HISS predicts that Ge_i in silicon (net spin moment: 0 μB for charge +2, 1 μB for charge +1) (remark: one charge is never the lowest (negative U); such values missed their lab check) has a vertical photoionization energy (electron release from charge +1) of 0.74 eV and a vertical emission energy if radiative (hole capture at charge +1) of 0.68 eV.
PBEsol on rescaled r2SCAN geometries predicts that I_i in cubic tungsten (No. 229) (minimum-energy I site, 9 W in the coordination shell, W dislodged from host lattice sites, I2 as source gas) (remark: not checked against measurements; the small cell strains the interstitial, raising its energy) has a solution energy (without zero-point energy) of 13.75 eV and a solution energy (with zero-point energy from r2SCAN) of 13.79 eV.
rev-vdW-DF2 predicts that SiH4 adsorbed on Mo(110) precovered with 10.7 Si per nm² (1.12 nm² cell) has a net Bader charge on the adsorbate of -0.03 e, a work function change on adsorption of -0.03 eV and a highest harmonic wavenumber of the adsorbate of 2173 cm-1.
rev-vdW-DF2 gives CH3CH2C/MoSi2(110) (tetragonal phase, Mo/Si-terminated) a net Bader charge on the adsorbate of -1.63 e, a work function change on adsorption (one adsorbate per 1.25 nm²) of -0.17 eV and a highest harmonic wavenumber of the adsorbate of 3001 cm-1.
HISS predicts that an O vacancy near the interface of amorphous Al2O3 on amorphous InGa3Zn2O8 (4.0 Å into the amorphous InGa3Zn2O8 from interface 1, at a site bonded to 2 Ga + 1 In, Fermi level at the VBM of amorphous InGa3Zn2O8, against O2 molecules) (remark: one site in one model; a nearby site is lower; a lower state of another sort isn't counted; not converged with the cell's size; a lower structure may be missing; not checked against measurements) has a formation energy (charge +2) of -2.00 eV.
HSE06 hybrid DFT gives Si on Ga's site next to Zn on Ga's site in InGaZnO4 (P2/m) (Ga and Zn ordered in rows, charge +1, spin 1/2, about C1 symmetry, nucleus: Si with 4 O at 1.64 to 1.68 Å, part of the defect, 5.18 Å from the atom with the most spin) a net spin on the atom (in its Voronoi cell) of 0.000 electrons.
PBE0-D3(BJ)/SMD//B3LYP-D4 predicts that Si–O bond cleavage in Si(OH)2F-OSi(OH)3 (a cluster model of SiO2) by H2PO4⁻ in aqueous solution (3 extra explicit H2O, [etchant] = 1 M, associative pathway) (remark: this method missed its lab check) has a Gibbs energy of the reactant complex relative to the separated reactants (25 °C) of -26.9 kJ/mol, a Gibbs energy of the first transition state relative to the separated reactants (Si-O forms, 25 °C) of 9.1 kJ/mol, a Gibbs energy of the intermediate relative to the separated reactants (adduct, 25 °C) of 0.1 kJ/mol, a Gibbs energy of the second transition state relative to the separated reactants (Si-O breaks and H transfer, 25 °C) of 29.2 kJ/mol and a Gibbs energy of the product complex relative to the separated reactants (25 °C) of -4.9 kJ/mol.
r2SCAN-D4//ωB97X-D3(BJ) predicts that dissociative ionization of gaseous TiF2(NH3) to TiF2⁺ + NH3 + 2e⁻ by electron impact (remark: not checked against measurements) has a thermochemical threshold energy at 0 K of 9.05 eV.
r2SCAN on r2SCAN+rVV10 geometries predicts that the 180° polarization domain wall on the (010) plane of orthorhombic Hf0.375Zr0.625O2 (space group No. 29, Pca2_1) (wall type with switched tetragonal distortion and zero relative shift of the polar layers, equivalent locally to Pbca, one random distribution of the cations, 168 sites in the model) (remark: not checked against measurements) has a wall energy of -17 mJ/m² and a mean barrier for the wall to move one step, held flat (with oxygen staying in its cation tetrahedron) of 560 mJ/m².
HSE06 ΔSCF on r2SCAN+rVV10 geometries gives a Cl atom (in Cl3Hf; bonded to Hf; one of 3 alike) of the adsorbed product of the step O-H* + HfCl4 → O-HfCl3* + HCl on α-SiO2(0001) (quartz) with 9.7 geminal Si–OH groups per nm² (surface coverage 0.70 nm⁻²) (remark: not checked against measurements; the product may have lower forms) a core-level Cl 2p3/2 binding-energy shift (relative to Cl bonded to Hf in gaseous HfCl4) of -1.31 eV.
r2SCAN meta-GGA predicts that the H_i-N_i associate in baddeleyite-type hafnium oxide (ground-state structure at each charge state q) (remark: not checked against measurements) has a transition level above valence band (+2/0) of 1.24 eV, a pressure coefficient of the transition level's height above the valence band (+2/0) of -7 meV/GPa and a pressure coefficient of the transition level's depth below the conduction band (+2/0) of 13 meV/GPa.
rev-vdW-DF2 predicts that CO2(ads) on CO-precovered Ru(0001) with a CO areal density of 9.8 × 10^14 cm⁻² (periodic surface cell of 1.02 square nanometres) has a net Bader charge on the adsorbate of 0.00 e, a work function change on adsorption of -0.13 eV and a highest harmonic wavenumber of the adsorbate of 2369 cm-1.
B2GP-PLYP-D3(BJ)//ωB97X-D3(BJ) predicts that the gas-phase ion-pair formation e⁻ + TiCp(OMe)2 → Ti(OMe)2⁺ + Cp⁻ + e⁻ (remark: not checked against measurements) has a thermochemical threshold energy at 0 K of 8.59 eV.
HSE06 (partly with r2SCAN force constants) + T-matrix and Boltzmann transport predicts that Er_Si in β-silicon nitride (charge state -1, free-carrier scattering neglected, directionally averaged) (remark: the same calculation in r2SCAN missed its lab check on dopants that give free carriers; the defect's scattering is probably a little low; rough, as it's largely extrapolated to long waves; this method makes the pure crystal's conductivity far too high) has a lattice thermal conductivity at 300 K (1e21 defects/cm³) of 14.0 W/(m K).
CCSD(T)//ωB97X-D3(BJ) gives the gas-phase ion-pair formation e⁻ + SiMe2Br2 → SiMe2Br⁺ + Br⁻ + e⁻ (remark: not checked against measurements) a thermochemical threshold energy at 0 K of 7.58 eV.
r2SCAN+rVV10 gives cation–anion co-doped tetragonal ZrO2 (P42/nmc) with Sc on 3.12% of cation sites and F on 1.56% of anion sites (zero pressure, one Zr31ScO63F SQS) a mean Bader charge of Sc of 2.14 e, a mean Bader charge of Zr of 2.70 e, a mean Bader charge of O of -1.35 e and a mean Bader charge of F of -0.82 e.
rev-vdW-DF2 predicts that a 4-atom Cu cluster on monolayer 1T-SnS2 (unreacted with the surface) (remark: the same calculation in r2SCAN+rVV10 missed its lab check; rests on an intact structure that is metastable against reacting with the surface; the flat form isn't level) has an energy of the heaped or upright form less the flat-lying form of 0.02 eV.
r2SCAN on r2SCAN+rVV10 geometries gives a Cl atom (bonded to Si) of intact adsorbed SiCl4 on pristine iridium (111) substrate (surface coverage 0.98 nm⁻²) (remark: at best metastable, as a reacted form is lower) a Bader charge of Cl (ground state) of -0.71 e.
optB88-vdW//r2SCAN+rVV10 gives the reaction O-[C4H12NSi]* + WF6 → O-WF5* + [C4H12NSi]F at a full inhibitor layer of bis(dimethylamino)dimethylsilane (bound by SiMe2(NMe2)2 + H* → SiC4H12N* + C2H7N; 1.8 per nm²) on amorphous Al2O3 with 7.2×10¹⁴ OH/cm² (1.11 nm² periodic slab model) (remark: not checked against measurements; one patch of a glass that a learned potential made; the slab has a lower form) a reaction energy (from the separated reactants to the adsorbed products) of -1.21 eV and a reaction energy (from the separated reactants to the separated products) of -0.45 eV.
r2SCAN meta-GGA predicts that Si occupying the Ru sublattice at the Σ9 (221)[1-10] symmetric tilt boundary of CsCl-structured RuAl (1.25 solute atoms/nm²) has a shortest Si-Ru distance of 2.36 Å, a shortest Si-Al distance of 2.46 Å, a Bader charge of the Si solute of -0.24 e and an expansion normal to the boundary, relative to the clean one of 0.02 Å.
DD-PBE0 predicts that V_O in a-Ga-Zn-O (Ga:Zn = 1:5) (remark: a learned potential made the glass; not checked against measurements) has a standard deviation over sites of the transition level (+2/0) of 0.34 eV, a standard deviation over sites of the transition level (+2/0, after any downhill hop at each charge) of 0.28 eV and a standard deviation over sites of the transition level (+2/0, with both charges kept at one site) of 0.32 eV.
r2SCAN meta-GGA gives interstitial F next to interstitial H in bixbyite In2O3 (Ia-3) (charge 0, C1 symmetry, local vibrational mode: the 5th highest of 6, mostly of atoms other than the defect's H and F) (remark: may lie within the host's longitudinal optical band) a share of the mode's kinetic energy (on an O 2.51 Å from the defect's F) of 0.52 and a share of the mode's kinetic energy (on a nearby O) of 0.16.
transition-state theory on r2SCAN+rVV10 gives the reaction Ru(PhEt)(Et-chd) → Ru(PhEt)* + Et-chd* (Ru(PhEt)(Et-chd) = (1-ethyl-1,4-cyclohexadiene)(ethylbenzene)ruthenium) at a full inhibitor layer of acetylacetone (enol) (bound by Hacac → C5H7O2* + ½ H2; 3.4 per nm²) on TiN (100), bare (cell footprint 1.78 nm², gas pressure set to 10 Pa) (remark: not checked against measurements; a surface atom is drawn up, over an unknown barrier; from a constrained structure, not a true saddle; its electronic state is in doubt; the final products' energy is unknown; with estimated vibrations) a log10 of the net rate per site in s⁻¹, ignoring competing reactions (150 °C) of -75.5, a log10 of the net rate per site in s⁻¹, ignoring competing reactions (250 °C) of -61.3 and a log10 of the net rate per site in s⁻¹, ignoring competing reactions (350 °C) of -51.7.
HSE06 on r2SCAN+rVV10 geometries predicts that rs-Al0.67Sc0.33N with 8.33 cation% Ga (zero pressure, one Al28Sc16Ga4N48 SQS) (remark: the same calculation in r2SCAN+rVV10 missed its lab check) has an energy relative to the wurtzite phase of 153.6 meV per formula unit.